DFT results

r2SCAN meta-GGA predicts that Sr3Cd8Ge4 in I4/mmm (remark: metallic, and in good metals electrons carry most of the heat) has a Pugh ratio (K/G) of 1.67, a v_l of 3.79 km s⁻¹, a S-wave velocity V_S of 2.19 km s⁻¹, an average sound velocity of 2.43 km s⁻¹, a Debye temperature (Θ_D) of 249 K and a minimum lattice thermal conductivity of 0.54 W/m-K.

r2SCAN meta-GGA predicts that ScFeAl₅ in P4/mmm, tetragonal has a C11 of 200 GPa, a C12 of 26.0 GPa, a C13 of 60.7 GPa, a C33 of 183 GPa, a C44 of 85.3 GPa and a C66 of 61.2 GPa.